Calculated properties

Q: What does r2SCAN give for Ni12La2P7 (P-6)?
A: The interband ε2 (0.5 eV) is 93, the interband ε2 (0.75 eV) is 48, the interband ε2 (1 eV) is 43, the interband ε2 (1.25 eV) is 26, the interband ε2 (1.5 eV) is 21 and the interband ε2 (2 eV) is 13.

Task: estimate the r2SCAN result for Zn4Ni4Sc3 (Immm).
Answer: interband ε2 (0.5 eV) 106, interband ε2 (0.75 eV) 78, interband ε2 (1 eV) 48, interband ε2 (1.25 eV) 38, interband ε2 (1.5 eV) 29 and interband ε2 (2 eV) 21

Task: estimate the r2SCAN result for AlInCu (P4/nmm).
Answer: interband ε2 (0.5 eV) 70, interband ε2 (0.75 eV) 33, interband ε2 (1 eV) 17, interband ε2 (1.25 eV) 12, interband ε2 (1.5 eV) 11 and interband ε2 (2 eV) 18

Task: estimate the r2SCAN result for Hf5Ge2Si2 (Cmce).
Answer: interband ε2 (3 eV) 13 and interband ε2 (5 eV) 10

Q: What does r2SCAN give for Ni6MnHf (P4/mmm)?
A: The interband ε2 (0.5 eV) is 34, the interband ε2 (0.75 eV) is 33, the interband ε2 (1 eV) is 45, the interband ε2 (1.25 eV) is 39, the interband ε2 (1.5 eV) is 32 and the interband ε2 (2 eV) is 32.

Task: estimate the r2SCAN result for Ru2CaGeC (Cmcm).
Answer: interband ε2 (3 eV) 13 and interband ε2 (5 eV) 7.0

Task: estimate the r2SCAN result for AgCrY2C (P4/mmm).
Answer: interband ε2 (3 eV) 9.1 and interband ε2 (5 eV) 5.4

Q: What does r2SCAN give for C1b CoMnSb?
A: The interband ε2 (3 eV) is 15 and the interband ε2 (5 eV) is 10.